Simulation summary

Q: What does r2SCAN+rVV10 give for a shorted capacitor of wurtzite Al0.86Sc0.14N (0001) between MoSi2(110) electrodes (8 cation planes thick, ordered alloy with zigzag chains of the rarer cation, tetragonal MoSi2 strained to fit the film, abrupt single-domain model, at the interface that the polarization points toward) (remark: not checked against measurements; the electrode is strained by up to 7.5%; an electrode reconstructed)?
A: The areal density of contacts from the film's Al to the electrode's Si is 6.6 per nm², the shortest length of contacts from the film's Al to the electrode's Si is 2.54 Å, the mean length of contacts from the film's Al to the electrode's Si is 2.66 Å, the areal density of contacts from the film's Al to the electrode's Mo is 6.6 per nm², the shortest length of contacts from the film's Al to the electrode's Mo is 2.69 Å and the mean length of contacts from the film's Al to the electrode's Mo is 2.92 Å.